Calculated properties

D022 Ni$_3$V, strained +3.38% in shear between [100] and [001] / SG4 / lowest zone-center optical phonon frequency (negative if imaginary) 207.8 cm⁻¹
Pt$_2$S$_2$Se$_4$Ti in P3m1, trigonal / GFN1-xTB (tight binding) (remark: doubtful: it relaxed to a cell whose proportions differ from the given one's by over 8%) / lowest zone-center optical phonon frequency (negative if imaginary) -44.75 cm⁻¹